First-principles data

Task: estimate the HSE06 hybrid DFT result for half-Heusler NiZnSb (remark: not checked against measurements).
Answer: ballistic-limit conductance per cross-sectional area, current crossing the (001) plane 0.750 ×10¹⁵ S/m², ballistic-limit conductance per cross-sectional area, current crossing the (110) plane 0.741 ×10¹⁵ S/m², ballistic-limit conductance per cross-sectional area, current crossing the (111) plane 0.783 ×10¹⁵ S/m² and mean ballistic G/A, averaged over all planes 0.759 ×10¹⁵ S/m²

Task: estimate the GGA-PBEsol result for substitutional V on the Mo site at the 1/2⟨111⟩ screw dislocation in molybdenum (Mo) (Im-3m) (Burgers vector 1/2⟨111⟩, line along ⟨111⟩, one defect per 8.1 Å of line).
Answer: V nearest-neighbour distance in bulk 2.69 Å and Löwdin partial charge of V in bulk material 0.31 e

Task: estimate the r²SCAN+rVV10 result for lanthanum–gallium co-doped tetragonal Hf0.5Zr0.5O2 (P42/nmc), on 6.25% and 6.25% of cation sites respectively, with 3.12% of O sites vacant as compensation (stress-free, one quasi-random Hf14Zr14La2Ga2O62 cell) (remark: not checked against measurements; the tetragonal cell is distorted, and is tetragonal only on average; the cell is held, and may deform if free).
Answer: direction-averaged optical permittivity 4.81

Q: What does LAK give for CaRhIn4 (Pmma) (r2SCAN structure, axes b < c < a)?
A: The (ρ₀λ)_a, constant mean free path is 40.0 ×10⁻¹⁶ Ω m², the ρ₀λ product along b (constant mean free path approximation) is 20.2 ×10⁻¹⁶ Ω m², the (ρ₀λ)_c, constant mean free path is 35.5 ×10⁻¹⁶ Ω m² and the ρ·λ (constant-MFP model, with ρ taken as 3/Tr σ) is 29.2 ×10⁻¹⁶ Ω m².

Task: estimate the RPBE//rev-vdW-DF2 result for SiHOC(CH3)(CHC(CH3)(O))* → acac* + SiH* on the Si-terminated IrSi(011) surface (b < a < c) (acac: acetylacetonate) (remark: a much lower path may exist).
Answer: intrinsic activation energy of the surface step, from the adsorbed reactant 1.10 eV

Task: estimate the rev-vdW-DF2 result for the SiIN(C(CH3)(NCH3))(CH3) fragment on the CoSi2(111) surface terminated by Si.
Answer: q_ads (Bader) -0.21 e, adsorption-induced work function change at a coverage of one adsorbate per 1.12 nm² -1.32 eV and highest-frequency harmonic mode of the adsorbate 3073 cm⁻¹

Q: What does r2SCAN meta-GGA give for a Zn atom (neighbours O at 1.90, 1.97, 2.03 and 2.27 Å; H at 1.85 Å; nearest metal Zn at 2.91 Å; 1.85 Å from the defect) at interstitial H (charge 0; as H on metal; nearest metals Zn at 1.7 Å, Zn at 1.9 Å, Ga at 2.9 Å, Zn at 3.6 Å and Ga at 3.7 Å) in amorphous gallium zinc oxide with an atomic Ga:Zn ratio of 1:2 (remark: a learned potential made the glass; the structure isn't a minimum in HSE06; this form is never the stable one in HSE06)?
A: The site-projected s spin magnetisation (PAW sphere) is -0.009 electrons, the l = 1 projected spin population in the atom's PAW augmentation sphere is -0.003 electrons and the d spin density integrated over the atom's PAW sphere is 0.057 electrons.

Q: What does rev-vdW-DF2 give for the reaction SiHCH3* → SiCH3* + H* on Si-terminated NbSi2(10-12) (remark: not checked against measurements)?
A: The surface reaction energy ΔE, each adsorbate in its own cell is -0.36 eV.

Task: estimate the ωB97M-V//ωB97X-D3(BJ) result for gaseous Sn(acac) (name: (acetylacetonato)tin) (remark: a ground state's spin is unsure).
Answer: E(anion//anion) − E(anion//neutral) -0.32 eV

Task: estimate the r²SCAN+rVV10 result for the (-111) surface of monoclinic ZrO2, bare at first, then loaded with 1.5 HF per nm² (1.33 nm² cell).
Answer: number of severed backbonds in the slab cell 0.0

Task: estimate the ωB97M-V//ωB97X-D3(BJ) result for the dissociation of gaseous MnH(CO)4⁻ into MnH(CO)3⁻ and CO (remark: not checked against measurements; the double hybrid and the other functionals disagree; far from the other functionals; spin-contaminated).
Answer: 0 K dissociation energy 1.83 eV

Q: What does r²SCAN + Boltzmann transport with a constant mean free path give for Ta3B2 (P4/mbm) (r2SCAN structure) (remark: this method missed its lab check)?
A: The ordinary low-field Hall coefficient RH for B ∥ a at 295 K (negative for electrons) is 2.83 ×10⁻¹⁰ m³/C, the normal Hall coefficient at 295 K in a weak magnetic field parallel to c (negative for n-type conduction) is 2.84 ×10⁻¹⁰ m³/C and the orientation-averaged normal Hall coefficient at 295 K (low field, negative for n-type conduction) is 2.83 ×10⁻¹⁰ m³/C.